{"formula": "niobium monoboride", "sg": "#141", "xc": "r²SCAN", "bulk modulus K [GPa]": 274}
{"formula": "intermetallic TaFe2", "sg": "#194", "xc": "PBEsol", "bulk modulus K [GPa]": 259}
{"formula": "K3Na(SeS)(CO3)", "sg": "#1", "xc": "r²SCAN", "bulk modulus K [GPa]": 22}
{"formula": "half-Heusler TiIrSb", "xc": "r²SCAN", "bulk modulus K [GPa]": 172}
{"formula": "zinc tin phosphide", "sg": "#115", "expt.": "ZnSnP2 (chalcopyrite, I-42d): bulk modulus = 69.4 GPa (298 K)", "xc": "r2SCAN+rVV10", "bulk modulus K [GPa]": 77}
{"formula": "CrRu4Ga2Al", "sg": "I4/mmm", "xc": "r²SCAN", "bulk modulus K [GPa]": 213}
{"formula": "mercury titanium telluride HgTi2Te4", "sg": "#227", "xc": "r²SCAN", "bulk modulus K [GPa]": 52}
{"formula": "lithium yttrium copper oxide LiYCu2O4", "sg": "#139", "xc": "r2SCAN+U", "bulk modulus K [GPa]": 154}
{"formula": "intermetallic MnPd4Pt4", "sg": "#139", "xc": "r²SCAN", "bulk modulus K [GPa]": 207}
{"formula": "GeVO4", "sg": "#65", "xc": "r²SCAN", "bulk modulus K [GPa]": 262}
{"formula": "cobalt iron oxide CoFeO3", "sg": "#148", "xc": "r²SCAN", "bulk modulus K [GPa]": 226}
{"formula": "zinc cobalt manganese oxide ZnCo2MnO4", "sg": "#6", "xc": "r2SCAN+U", "bulk modulus K [GPa]": 139}
{"formula": "cadmium selenide", "sg": "#211", "expt.": "CdSe (P63mc): bulk modulus = 53 GPa", "xc": "r2SCAN+rVV10", "bulk modulus K [GPa]": 33}
{"formula": "titanium manganese carbide Ti15MnC10", "sg": "#160", "xc": "r²SCAN", "bulk modulus K [GPa]": 173}
{"formula": "intermetallic Sc8MnRh7", "sg": "#221", "xc": "r²SCAN", "bulk modulus K [GPa]": 138}
{"formula": "Ti4Mn4Al", "sg": "R-3", "xc": "r²SCAN", "bulk modulus K [GPa]": 57}